First-principles data

unsupported 6-cation-layer HfO2 (-111) slab cleaved from the monoclinic P21/c phase, clean surfaces, co-doped with 1 Al_Hf and 1 F_O in a 44 Å² lateral cell, dopants in the second cation layer; r2SCAN+rVV10 (remark: not checked against measurements); mean doping-induced bond-vector change in cation layer 1 from the dopant-side face 0.13 Å; mean doping-induced bond-vector change in cation layer 2 from the dopant-side face 0.21 Å; mean doping-induced bond-vector change in cation layer 3 from the dopant-side face 0.05 Å; mean doping-induced bond-vector change in cation layer 4 from the dopant-side face 0.02 Å; mean doping-induced bond-vector change in cation layer 5 from the dopant-side face 0.01 Å; mean doping-induced bond-vector change in cation layer 6 from the dopant-side face 0.01 Å
β-Ga2O3 in C2/m, Ga_i-Zn_Ga pair, charge +2, on the Ga site with 4 O at 1.84 to 1.87 Å, atom: Ga with 4 O at 1.81 to 1.94 Å, part of the defect; HSE06 ΔSCF on r2SCAN geometries (remark: such values missed their lab check, which had only other elements); Ga 2p BE shift referenced to the mean over Ga sites in the pristine host 1.17 eV
polar orthorhombic (Pca21) Hf0.5Zr0.5O2 with Ce on 12.5% of the cation sites, (001) film at +2% biaxial strain, one quasi-random Hf14Zr14Ce4O64 cell, uniform polarization reversal with the polar and spacer layers swapping roles; r2SCAN+rVV10 (remark: not checked against measurements); E_reversed − E_initial (dopants fixed in place) 3.9 meV per formula unit; P_sp (half the switching charge along c) 41.0 μC cm⁻²
dissociation SiH2I2* → SiHI2* + H* on the Ni-terminated δ-Ni2Si(100) surface (axis setting b < a < c) precovered with 22.9 Ni atoms per nm², slab area 1.05 × 10⁻¹⁴ cm² per cell; harmonic transition-state theory on RPBE//rev-vdW-DF2 (remark: the saddle is mainly another motion than the bond's breaking; further bonds break past the saddle); log₁₀ of the surface reaction probability per collision from the gas phase at 300 °C -2.9
clean InP(110), surface In atom (bonded to 3 P, and to Ru of the adsorbate; 0.2 Å below the adsorbate-free surface's top heavy atom) beside reacted RuO4 (split into O3Ru (on In and P) and O (on In and P)), at a coverage of 0.68/nm²; r2SCAN on r2SCAN+rVV10 geometries (remark: other products may be lower); ground-state q_Bader(In) 0.79 e; In Bader charge (core-hole state, incl. hole charge) 0.88 e
wurtzite AlN in P63mc, Cd on Al's site, charge 0, spin 1/2, about C3v symmetry, nucleus: N with 3 Al at 1.83 to 1.87 Å and 1 Cd at 2.12 Å, 3.49 Å from the atom with the most spin, mean of 3 alike; PBEsol on HSE06 geometries; a_iso(¹⁴N) 0.84 MHz; axial part b of the ¹⁴N hyperfine interaction (A∥ = a_iso + 2b) 3.13 MHz; ¹⁴N NQCC 1.20 MHz; net unpaired spin inside the atomic Voronoi polyhedron 0.063 electrons
ZB AlN containing 8.33% beryllium and 8.33% titanium (cation basis), fully relaxed Al40Be4Ti4N48 supercell, one special quasi-random structure; r²SCAN (remark: not checked against measurements); energy relative to the wurtzite-type (B4) structure 35.2 meV per formula unit
monoclinic (P21/c) Hf0.5Zr0.5O2 with Al on 3.12% of the cation sites and P on 3.12% of the cation sites, stress-free, one quasi-random Hf15Zr15AlPO64 cell; LDA (remark: not checked against measurements); relative energy with respect to the ferroelectric Pca2_1 phase -51.4 meV per formula unit
clean adatom-covered Si(111)-(2×2) surface, reaction P(SiH3)3(g) → P(SiH3)2* + SiH3* (dissociative adsorption; P(SiH3)2 goes to the Si adatom and SiH3 to the Si rest atom) at an adatom and the nearest rest atom (bare Si and bare Si), slab model with a 1.54 nm² lateral cell; RPBE//r2SCAN+rVV10 (remark: not checked against measurements; the surface has already gained unpaired spins); ΔE_ads before reaction (negative if bound) 0.26 eV
the reaction RhCp(CO)2* → RhCp(CO)* + CO* on Rh(211) precovered with 7.9 O per nm², 1.78 nm² cell; harmonic transition-state theory on optB88-vdW//rev-vdW-DF2 (remark: the same calculation in rev-vdW-DF2 missed its lab check on clean surfaces' barriers; the barrier may be too high, as the path starts above the reactants' lowest state; the layer rearranges into a higher form than its reference, and a lower one may exist; may be too fast, as any rise to the separated fragments isn't counted); log10 of the reactive sticking coefficient at 300 °C, neglecting site blocking by the layer 0.0
cubic CuPd in Pm-3m, shear plane (110), shear direction [1-11], remaining stresses zero; r²SCAN (remark: past the first instability in r2SCAN); ΔV/V_0 at shear strain γ = 12.2% 0.2 %; ΔV/V_0 at shear strain γ = 14% 0.2 %
orthorhombic Si2N2O in Cmc21, O_N-Al_Si pair, most stable configuration of each charge state; HSE (remark: not checked against measurements); lowest eigenvalue of the elastic dipole tensor in charge state 0 (positive for lattice expansion) 0.4 eV; second-largest principal component of the elastic dipole tensor for charge state 0 (positive if the defect expands the lattice) 2.9 eV; maximum eigenvalue of the elastic dipole tensor P_ij for q = 0 (positive = expansive) 5.6 eV
4H-SiC in P63mc, Sc on C's site, 4H polytype, hexagonal (h) C site, charge +3, 2 unpaired electrons, Sc relaxed off the site, like an interstitial beside a vacancy, no free-carrier scattering, 1e20 defects/cm³; r2SCAN + T-matrix and Boltzmann transport (remark: this method missed its lab check on dopants that give free carriers; the defect's scattering is probably a little low; leaves out scattering by the defect's spin or reorientation); phonon thermal conductivity normal to the c-axis at 300 K 146 W/(m·K); lattice thermal conductivity along the c axis at 300 K 132 W/(m·K)
amorphous In-Zn oxide (In:Zn = 5:1), In atom (with a share of the trapped electrons; neighbours O at 2.10, 2.17 and 2.23 Å; nearest metal Zn at 2.71 Å; 3.84 Å from the defect) at interstitial H (charge -1; as a hydroxyl; nearest metals Zn at 2.4 Å, Zn at 2.4 Å, Zn at 2.5 Å, In at 2.5 Å and In at 3.1 Å); HSE06 ΔSCF on r2SCAN geometries (remark: not checked against measurements; a learned potential made the glass; metals trap two of the electrons, and in HSE06 such forms are almost never as stable as charge +1; includes a lasting rearrangement of the glass; without the cell's charged background, about 0.2 eV higher per unit of positive charge); ΔE_B(In 3d) with respect to the pristine-film In average -0.09 eV
α-In2Se3-type monolayer of GaInS2Se with S-Ga-Se-In-S stacking from the bottom, reversed polarity, variable cell, referenced to the polar form with the fourfold metal below; LDA (remark: not checked against measurements); ΔE_tot w.r.t. the polar polymorph 302.28 meV per 5-atom cell
zinc-blende Si0.5Ge0.5, V_Si-Sn_Ge pair, an ordered alloy, charge +1, spin 1/2, about Cs symmetry, nucleus: Ge with 3 Si at 2.40 to 2.44 Å, 3.86 Å from the atom with the most spin, mean of 2 alike; DD-PBE0 on HSE06 geometries (remark: sensitive to the k-mesh; rough, as it's sensitive to the k-mesh; the isotropic part lacks core polarization); ⁷³Ge Fermi contact hyperfine interaction -17.8 MHz; anisotropic ⁷³Ge hyperfine coupling constant b (A∥ = a + 2b) -3.05 MHz
Co(CO)4* ⟶ Co(CO)3* + CO* on Al/Co-terminated CoAl(110) with an H areal density of 4.4 atoms per nm², slab area 0.91 × 10⁻¹⁴ cm² per cell; harmonic transition-state theory on r2SCAN+rVV10//rev-vdW-DF2 (remark: the same calculation in rev-vdW-DF2 missed its lab check on clean surfaces' barriers; it may split as it lands; the slab's lower magnetic state isn't used; may be too fast, as any rise to the separated fragments isn't counted); log10(k_1/s⁻¹), forward step, T = 200 °C 12.5; log10(k_1/s⁻¹), forward step, T = 300 °C 12.6; log10(k_1/s⁻¹), forward step, T = 400 °C 12.6
intermediate in the aqueous cleavage of the Si-H bond of Si(OSiH3)(SiH3)2-H (a cluster model of silicon's native oxide) by NH2O⁻, 3 further explicit waters, etchant at 1 mol/L, associative path; at this point: adduct; B3LYP-D4/C-PCM; Si–H distance to the leaving group 1.501 Å
tetragonal NbAl3(101) surface in I4/mmm, D0_22 structure, 17.5 Å slab relaxed in a 1×1 surface cell, cleaved between planes 0.87 Å apart, Al-terminated on both sides, one face, Nb atom 0.78 Å below the top atom; r²SCAN (remark: r2SCAN probably overstates the clean faces' magnetism); outward relaxation relative to the bulk-terminated position -0.02 Å; in-plane shift Δr_∥ from the bulk lattice site 0.05 Å; QTAIM atomic charge -0.48 e; closest Nb-Al contact 2.677 Å
alpha-Al2O3 in R-3c, Ir on Al's site, charge -1, spin 1/2, about C1 symmetry, nucleus: Ir with 6 O at 2.04 to 2.27 Å, part of the defect and with the most spin; DD-PBE0 on HSE06 geometries; net unpaired spin inside the atomic Voronoi polyhedron 0.739 electrons
Zn2SnO4 (P4122) with substitutional Mo_Zn on 3.12% of Zn sites, 7.7×10²⁰ /cm³, neutral impurity under periodic boundary conditions, site surrounded by 6 O, cell held at the undoped r2SCAN lattice, without spin-orbit coupling; r²SCAN (remark: not checked against measurements); net magnetic moment per dopant 3.01 μ_B; μ(Mo) 2.50 μ_B; moment carried by the atoms neighbouring molybdenum 0.13 μ_B
ordered Hf0.5Zr0.5O2 in Pc, point defect W_Hf, polar orthorhombic phase, Hf and Zr in alternate (001) planes, charge 0, spin 1, about C1 symmetry, nucleus: W with 7 O at 2.03 to 2.26 Å, part of the defect and with the most spin; HSE (remark: transition-metal guests' couplings missed their lab check; much of the isotropic part may be the PAW potential's error; the PAW potential made test molecules' isotropic parts too large; the orbital term is left out, and may be large; the isotropic part lacks core polarization; in a test radical the isotropic part was over 25% off the all-electron value); tungsten-183 principal hyperfine parameter of least magnitude -164 MHz; intermediate-magnitude principal value of A(¹⁸³W) -190 MHz; largest-magnitude principal value of the ¹⁸³W hyperfine tensor -193 MHz
reaction Co(iPr-amd)2(g) + SiH3N(CH3)2(g) → CoSi(s) + CH3NCH2(g) + 4 CH3CCH(g) + 2 CH3CN(g) + 8 H2(g) + N2(g), iPr-amd: N,N'-diisopropylacetamidinate; r2SCAN+rVV10//rev-vdW-DF2 (remark: this method missed its lab check, putting depositions too far uphill); electronic energy of reaction 14.75 eV; reaction free energy at 200 °C with each gas at 1 bar 2.78 eV; reaction free energy at 300 °C with each gas at 1 bar 0.74 eV; reaction free energy at 400 °C with each gas at 1 bar -1.32 eV
an O vacancy near the interface of nitrided SiO2 on the polar faces of 4H-SiC, 0.6 Å into the amorphous SiO2 from interface 2, the C face, (000-1), of 4H-SiC against nitrided SiO2, total charge 0, reaction: Si-C + H2 → Si-H + H-C; HISS + transition-state theory with a kT/h prefactor (remark: one path at one site in one model; not checked against measurements); log10 of the backward rate constant in s⁻¹, including ZPE correction, at 125 °C -20.8; log10 of the backward rate constant in s⁻¹, including ZPE correction, at 400 °C -6.8